Sr2ZnN2 (I4/mmm), +2.25% biaxial strain in the (001) plane
functional: PBE
remark: doubtful
hole mass (harmonic mean over directions): 0.813 m_e